DFT results

formula & functional & a-axis length [Å] & c-axis length [Å] & experiment \\
\hline
NiAs-type PtPb & vdW-DF-cx & 4.311 & 5.494 & a = 4.26, c = 5.47 Å (B8_1) \\